DFT results

According to r²SCAN, hexagonal TaB<sub>2</sub> (spin-paired calculation) has a density of 12.30 g/cm³, a cohesive energy of 7.46 eV/atom and a states at Fermi level of 0.315 per eV per atom. Experiment gives TaB2 (AlB2 type, P6/mmm) a density of 12.6 g/cm³ (X-ray density). Experiment gives TaB2 (P6/mmm) a cohesive energy of 502.9 kcal/mol (derived from the formation enthalpy).
At the r2SCAN+rVV10 level, monoclinic N<sub>2</sub>S<sub>3</sub>O (Cc) shows a density of 2.14 g/cm³, an energy above competing phases of 386 meV/atom and a cohesive energy of 3.51 eV/atom.
At the r2SCAN+rVV10 level, Ho4Te3S4 (C2/m) shows a density of 6.58 g/cm³ and an energy above competing phases of -4 meV/atom.
At the r²SCAN level, InAsTe3 (C2/m) shows a density of 5.65 g/cm³, an energy above competing phases of 36 meV/atom and a cohesive energy of 2.60 eV/atom.
At the r²SCAN level, orthorhombic ThNi<sub>2</sub>In (Pmma) shows a density of 10.17 g/cm³, an energy above competing phases of 2 meV/atom, a cohesive energy of 4.84 eV/atom and a states at Fermi level of 0.43 per eV per atom.
According to r²SCAN, trigonal Sc<sub>2</sub>N (P-3m1) has a density of 3.57 g/cm³, an energy above competing phases of 50 meV/atom, a cohesive energy of 5.70 eV/atom and a states at Fermi level of 0.45 per eV per atom.
According to r2SCAN+rVV10, rutile SnO<sub>2</sub> has a density of 6.95 g/cm³, an energy above competing phases of -548 meV/atom and a cohesive energy of 5.01 eV/atom. Experiment gives it a density of 7 g/cm³ (tetragonal) and a cohesive energy of 1381.1 kJ/mol (standard enthalpy of atomisation at 298 K).
According to r²SCAN, monoclinic Rb<sub>3</sub>TlO<sub>3</sub> (P2<sub>1</sub>/c) has a density of 5.27 g/cm³, an energy above competing phases of -24 meV/atom and a cohesive energy of 3.04 eV/atom.
According to r2SCAN+rVV10, monoclinic Y<sub>3</sub>BiS<sub>6</sub> (P2<sub>1</sub>/m) has a density of 5.01 g/cm³, an energy above competing phases of 12 meV/atom and a cohesive energy of 5.33 eV/atom.
According to r2SCAN+rVV10, orthorhombic PbUO<sub>4</sub> (Pbcm) has a density of 9.36 g/cm³, an energy above competing phases of -62 meV/atom and a cohesive energy of 6.11 eV/atom.
According to r²SCAN, GeSiO4 (I-4) has a density of 2.99 g/cm³, an energy above competing phases of 58 meV/atom and a cohesive energy of 5.65 eV/atom.
At the r²SCAN level, Ca2RhIrO6 (C2/m) shows a density of 6.98 g/cm³, a cohesive energy of 5.28 eV/atom and a states at Fermi level of 0.24 per eV per atom.
According to r2SCAN+U, cubic Ni<sub>2</sub>FeO<sub>4</sub> (Fd-3m) has a density of 5.60 g/cm³, an energy above competing phases of 14 meV/atom and a states at Fermi level of 0.37 per eV per atom.
According to r²SCAN, monoclinic Sn<sub>3</sub>SiO<sub>5</sub> (Cc) has a density of 5.24 g/cm³, an energy above competing phases of 87 meV/atom and a cohesive energy of 5.04 eV/atom.
According to r²SCAN, orthorhombic CaCu<sub>2</sub>In (Pmma) has a density of 6.12 g/cm³, an energy above competing phases of 28 meV/atom, a cohesive energy of 3.35 eV/atom and a states at Fermi level of 0.39 per eV per atom.
According to r²SCAN, hexagonal LaIr<sub>4</sub>In<sub>6</sub> (P-6m2) has a density of 11.81 g/cm³, an energy above competing phases of 23 meV/atom, a cohesive energy of 4.65 eV/atom and a states at Fermi level of 0.40 per eV per atom.
According to r2SCAN+rVV10, orthorhombic AgCdGaTe<sub>3</sub> (C222<sub>1</sub>) has a density of 5.90 g/cm³, an energy above competing phases of 8 meV/atom and a cohesive energy of 2.87 eV/atom.
At the r²SCAN level, monoclinic SrAg<sub>2</sub>In<sub>3</sub> (C2/m) shows a density of 7.15 g/cm³, an energy above competing phases of 30 meV/atom, a cohesive energy of 2.77 eV/atom and a states at Fermi level of 0.33 per eV per atom.
At the r2SCAN+rVV10 level, tetragonal Zn<sub>2</sub>TeSe (I-42d) shows a density of 5.57 g/cm³, an energy above competing phases of 14 meV/atom and a cohesive energy of 2.81 eV/atom.
According to r²SCAN, trigonal Co<sub>3</sub>Si<sub>2</sub> (P-3m1) has a density of 6.88 g/cm³, an energy above competing phases of 103 meV/atom, a cohesive energy of 4.98 eV/atom and a states at Fermi level of 0.34 per eV per atom.
According to r2SCAN+rVV10, trigonal BaAg<sub>2</sub>S<sub>2</sub> (P-3m1) (spin-paired calculation) has a density of 5.86 g/cm³ and a cohesive energy of 4.00 eV/atom.
At the revTPSS level, monoclinic Ta<sub>15</sub>Rh<sub>40</sub>Ge<sub>8</sub> (Cm) shows a density of 13.45 g/cm³ and a states at Fermi level of 0.32 per eV per atom.
At the r²SCAN level, tetragonal Bi<sub>2</sub>PdO<sub>4</sub> (P4/ncc) shows a density of 8.77 g/cm³, an energy above competing phases of -16 meV/atom and a cohesive energy of 3.94 eV/atom. As measured, it has a density of 8.93 g/cm³ (tetragonal, Bi2CuO4 type, X-ray density, X-ray diffraction).
At the r2SCAN+U level, monoclinic Sr<sub>7</sub>Mn<sub>4</sub>O<sub>15</sub> (P2<sub>1</sub>/c) shows a density of 5.23 g/cm³ and an energy above competing phases of -6 meV/atom.
At the r²SCAN level, monoclinic Ni<sub>7</sub>Pt<sub>5</sub> (P2) shows a density of 14.91 g/cm³, an energy above competing phases of 23 meV/atom, a cohesive energy of 5.18 eV/atom and a states at Fermi level of 0.78 per eV per atom.
According to r²SCAN, rhombohedral Sc<sub>4</sub>Sb<sub>3</sub>Se (R-3m) has a density of 5.36 g/cm³, an energy above competing phases of 19 meV/atom, a cohesive energy of 4.57 eV/atom and a states at Fermi level of 0.28 per eV per atom.
At the r²SCAN level, monoclinic Ti<sub>9</sub>In<sub>3</sub>O<sub>2</sub> (C2/m) shows a density of 6.10 g/cm³, an energy above competing phases of 37 meV/atom, a cohesive energy of 4.90 eV/atom and a states at Fermi level of 0.51 per eV per atom.
At the r2SCAN+rVV10 level, cubic TiNbRu<sub>2</sub> (Fm-3m) shows a density of 9.50 g/cm³, an energy above competing phases of 43 meV/atom, a cohesive energy of 6.80 eV/atom and a states at Fermi level of 0.82 per eV per atom.
According to r2SCAN+U, Mn3TeO6 (R-3) has a density of 5.28 g/cm³ and an energy above competing phases of 9 meV/atom. Measurements on it find a density of 5.31 g/cm³ (Mg3TeO6 type, X-ray density).
At the r²SCAN level, rhombohedral LiScS<sub>2</sub> (R-3m) shows a density of 2.69 g/cm³, an energy above competing phases of -85 meV/atom and a cohesive energy of 4.89 eV/atom.
According to r2SCAN+rVV10, orthorhombic Mg<sub>2</sub>CdZn<sub>2</sub>Se<sub>5</sub> (Imm2) has a density of 4.57 g/cm³, an energy above competing phases of 21 meV/atom and a cohesive energy of 3.23 eV/atom.
At the r²SCAN level, tetragonal FeAl (P4/mmm) shows a density of 5.44 g/cm³, an energy above competing phases of 45 meV/atom and a cohesive energy of 4.33 eV/atom. As measured, FeAl (Pm-3m) has a density of 5.56 g/cm³.